Simulation summary

Task: estimate the r2SCAN result for neutral Ge on the Si site (site 2 of 5) in Sn<sub>4</sub>Ge<sub>3</sub>Si<sub>5</sub> [Cm] (36-atom cell, μ<sub>i</sub> = μ<sub>i</sub>(pure element)) (remark: doubtful: it includes the strain energy of another functional's geometry).
Answer: defect formation energy -0.18 eV